Calculated properties

baddeleyite-type hafnia, Hg dopant on a Hf site, net spin 0 μB at charge 0 and 1 μB at charge -1 by DD-r2SCAN + one-dimensional multiphonon theory with HSE06 coupling (remark: a lower electronic state was found; the carrier changes its orbital on the way; one vibration describes it poorly; the host also self-traps holes; near or past the s-wave limit, so it only shows fast capture; such values missed their lab check badly, and real capture can be far faster) → direct nonradiative multiphonon hole capture cross section at room temperature, initial charge state -1 6.5e-14 cm²
monoclinic IGZO (space group P2/m), native Ga interstitial, with its cations ordered, net spin 1 μB at charge +2 and 0 μB at charge +1, in a metastable form at charge +2 by r2SCAN + one-dimensional multiphonon theory with HSE06 coupling (remark: one charge is never the lowest (negative U); the same atoms are lower as another defect; other routes probably dominate; such values missed their lab check badly, and real capture can be far faster) → direct nonradiative multiphonon hole capture cross section at room temperature, initial charge state +1 4.4e-23 cm²
hexagonal gallium(III) nitride, defect pair of a Ge dopant on a Ga site and H in an interstitial position, net spin 1 μB at charge +1 and 0 μB at charge 0, in a metastable form at charge +1 by r2SCAN + one-dimensional multiphonon theory with HSE06 coupling (remark: one charge is never the lowest (negative U); the pair isn't bound at some charges; such values missed their lab check badly, and real capture can be far faster) → electron capture cross section by direct multiphonon emission at room temperature for the defect in charge state +1 1.2e-13 cm², direct nonradiative multiphonon hole capture cross section at room temperature, initial charge state 0 1.2e-16 cm²
4H-silicon carbide (space group P6₃mc), B dopant on a Si site, on the hexagonal site of Si, net spin 1 μB at charge 0 and 0 μB at charge -1 by DD-r2SCAN + one-dimensional multiphonon theory with HSE06 coupling (remark: from an extrapolated curve; near or past the s-wave limit, so it only shows fast capture; such values missed their lab check badly, and real capture can be far faster) → direct nonradiative multiphonon hole capture cross section at room temperature, initial charge state -1 2.4e-12 cm²
silicon-I, Bi–vacancy pair, net spin 1 μB at charge 0 and 2 μB at charge -1 by HSE06 + one-dimensional multiphonon theory (remark: the spin is unsure; may be a broken-symmetry spin state; other routes probably dominate; such values missed their lab check badly, and real capture can be far faster) → electron capture cross section by direct multiphonon emission at room temperature for the defect in charge state 0 3.6e-18 cm², electron capture cross section by direct multiphonon emission at 150 K for the defect in charge state 0 7.5e-20 cm², electron capture cross section by direct multiphonon emission at 450 K for the defect in charge state 0 3.1e-17 cm², electron capture coefficient Cn at room temperature by direct multiphonon capture, initial charge state 0 7.4e-11 cm³/s, activation energy of the electron capture cross-section near 300 K, charge state 0 0.14 eV
beta-silicon nitride, Mg dopant on a Si site, net spin 2 μB at charge 0 and 1 μB at charge -1 by HSE06 + one-dimensional multiphonon theory (remark: from an extrapolated curve; near or past the s-wave limit, so it only shows fast capture; such values missed their lab check badly, and real capture can be far faster) → direct nonradiative multiphonon hole capture cross section at room temperature, initial charge state -1 4.3e-12 cm², direct nonradiative multiphonon hole capture cross section at T = 150 K, initial charge state -1 8.7e-12 cm², direct nonradiative multiphonon hole capture cross section at T = 450 K, initial charge state -1 2.7e-12 cm², direct multiphonon rate coefficient for hole capture at room temperature into the defect with initial charge q = -1 4.9e-05 cm³/s, Ea of the hole-capture cross-section σp(T) around 300 K (initial charge state q = -1) -0.03 eV